DFT results

At the HSE06 on r2SCAN geometries level, an O atom (bonded to 2 In and 1 Zn at 1.95 to 2.21 Å) in a-InGaZnO4 at a low density of 5.53 g/cm³ (defect-free, melt-quenched sample 7) (remark: such values missed their lab check; a learned potential made the glass) shows a ¹⁷O QCC (C_Q) of 4.72 MHz.